Computed values

## Au3Bi5Sb in P31m, (10-10) surface, 17.6 Å film
DFT (PBEsol) results
surface energy: 0.54 J/m²